Computed values

r2SCAN ΔSCF on r2SCAN+rVV10 geometries run on (0001)-oriented wurtzite-phase ZnO, surface-hydroxylated to 5.6 bridging OH groups/nm², surface Zn atom (bonded to 3 O, and to O of the adsorbate; 1.4 Å below the adsorbate-free surface's top heavy atom) beside the adsorbed product of the step OH* + MeOH → OMe* + H2O, surface coverage 0.92 nm⁻² (remark: the slab has an unscreened polarization field; the slab's own field lowers the top's lines by roughly 0.2 eV against the substrate's; the product may have lower forms) finished: Zn 2p3/2 chemical shift referenced to the substrate's own Zn 2p3/2 line = 0.26 eV, initial-state contribution to the Zn 2p3/2 core-level shift relative to the substrate peak = 0.17 eV